DFT results

cubic NaCl(110)/orthorhombic Bi2S3(100) heterostructure by r²SCAN+rVV10 with HSE06 band edges -> conduction band step from the substrate to the film 3.53 eV
orthorhombic CaTiO3(100)/cubic PbS(110) heterostructure by r²SCAN+rVV10 with HSE06 band edges (remark: this method missed its lab check) -> conduction band step from the substrate to the film 0.53 eV
cubic PbSe(100)/trigonal PtS2(0001) heterostructure by r²SCAN+rVV10 with HSE06 band edges (remark: this method missed its lab check) -> conduction band step from the substrate to the film -0.15 eV
tetragonal ZnSnP2(100)/tetragonal Pb2ZrTiO6(110) [perovskite (100)] heterostructure by r²SCAN+rVV10 with HSE06 band edges (remark: this method missed its lab check) -> conduction band step from the substrate to the film -1.54 eV
tetragonal MgSiAs2(001)/cubic AlAs(100) heterostructure, fit 2 by HSE06 hybrid DFT (remark: not checked against measurements) -> conduction band step from the substrate to the film 0.03 eV
cubic SrO(100)/orthorhombic BiInO3(110) heterostructure by r²SCAN+rVV10 with HSE06 band edges -> conduction band step from the substrate to the film 1.36 eV
cubic PbS(100)/hexagonal InGaO3(11-20) heterostructure by r²SCAN+rVV10 with HSE06 band edges (remark: this method missed its lab check) -> conduction band step from the substrate to the film -0.36 eV
tetragonal CdGeAs2(110)/orthorhombic BiInO3(100) heterostructure by r²SCAN+rVV10 with HSE06 band edges (remark: this method missed its lab check) -> conduction band step from the substrate to the film -1.34 eV
P4/nmm BiOBr(001) on I4mm BaSrTi2O6(110) [perovskite (100)] by r²SCAN+rVV10 with HSE06 band edges (remark: this method missed its lab check) -> conduction band step from the substrate to the film -1.92 eV
orthorhombic RbO(011)/hexagonal PbI2(0001) [4H polytype] heterostructure by r²SCAN+rVV10 with HSE06 band edges (remark: this method missed its lab check) -> conduction band step from the substrate to the film 3.53 eV
cubic Sc4C3(100)/tetragonal BiOF(001) heterostructure by r²SCAN+rVV10 with HSE06 band edges (remark: this method missed its lab check) -> conduction band step from the substrate to the film -0.70 eV
tetragonal TeO2(110)/cubic PbSe(111) heterostructure by r²SCAN+rVV10 with HSE06 band edges (remark: this method missed its lab check) -> conduction band step from the substrate to the film 1.24 eV
cubic SiGe(110)/cubic ZnS(110) heterostructure by r²SCAN+rVV10 (remark: not checked against measurements) -> conduction band step from the substrate to the film -0.14 eV
I4/mmm Bi2O2Te(103) on Pnma Sb2Se3(101) by r²SCAN+rVV10 with HSE06 band edges -> conduction band step from the substrate to the film -0.89 eV
rhombohedral CrGeTe3(0001)/trigonal AgScSe2(10-10) heterostructure by r²SCAN+rVV10 with HSE06 band edges (remark: this method missed its lab check) -> conduction band step from the substrate to the film -0.13 eV
emplectite BiCuS2(100)/α-Bi2Ti4O11(100) heterostructure by r²SCAN+rVV10 with HSE06 band edges (remark: this method missed its lab check) -> conduction band step from the substrate to the film -0.19 eV
cubic ZnSe(110)/cubic PbSe(100) heterostructure by r²SCAN+rVV10 with HSE06 band edges (remark: this method missed its lab check) -> conduction band step from the substrate to the film 1.11 eV
orthorhombic Bi2S3(100)/monoclinic PbTi3O7(100) heterostructure by r²SCAN+rVV10 with HSE06 band edges (remark: this method missed its lab check) -> conduction band step from the substrate to the film -1.13 eV
cubic PbSe(111)/rhombohedral Fe2O3(0001) heterostructure by r²SCAN+rVV10 with HSE06 band edges (remark: this method missed its lab check) -> conduction band step from the substrate to the film -0.71 eV
tetragonal Bi2O2Se(103)/orthorhombic Sb2Se3(101) heterostructure by r²SCAN+rVV10 with HSE06 band edges (remark: this method missed its lab check) -> conduction band step from the substrate to the film -0.56 eV
P4/nmm PbBrF(001) on Pa-3 PtP2(100) by r²SCAN+rVV10 with HSE06 band edges (remark: this method missed its lab check) -> conduction band step from the substrate to the film -0.06 eV
eulytite-type Bi4Ge3O12(100)/cubic LiCl(100) heterostructure by r²SCAN+rVV10 with HSE06 band edges (remark: this method missed its lab check) -> conduction band step from the substrate to the film -3.36 eV
Fm-3m Li2Se(110) on Pm-3m CsPbBr3(110) by r²SCAN+rVV10 with HSE06 band edges (remark: this method missed its lab check) -> conduction band step from the substrate to the film 2.23 eV
cubic AlP(100)/cubic CuCl(100) heterostructure, fit 2 by r²SCAN+rVV10 (remark: this method missed its lab check) -> conduction band step from the substrate to the film -0.15 eV